First-principles data

(001)-oriented polar orthorhombic Hf0.5Zr0.5O2 (space group Pca2_1) between short-circuited (110)-oriented molybdenum electrodes, film: ordered alloy of 8 cation planes, biaxial strain: -1%, electrodes: bcc Mo strained to the film, interfaces: abrupt, single domain, P reference: cubic fluorite
functional: HSE06 band edges on the r2SCAN+rVV10 line-up
remark: this method missed its lab check
Φ_n (P pointing away from the interface): 2.34 eV
n-type SBH (polarization into the interface): 2.33 eV
hole barrier Φ_h at the interface with negative bound polarization charge: 3.45 eV
p-type Schottky barrier with polarisation pointing towards the interface: 3.46 eV

tetragonal-phase (P4mm) BaTiO3(001) with SrO-terminated SrRuO3(001) top and bottom contacts shorted together, TiO2-terminated film of 17 cation planes under -2.2% biaxial strain, cubic perovskite SrRuO3 electrodes coherently strained to the film, sharp interfaces, monodomain
functional: TASK on r2SCAN+rVV10 geometries
remark: the same calculation in HSE06 missed its lab check; sensitive to spin; a band edge is near the Fermi level in r2SCAN+rVV10, so carriers may spill into the film
Φ_n (P pointing away from the interface): 1.61 eV
n-type SBH (polarization into the interface): 0.21 eV
hole barrier Φ_h at the interface with negative bound polarization charge: 1.06 eV
p-type Schottky barrier with polarisation pointing towards the interface: 2.46 eV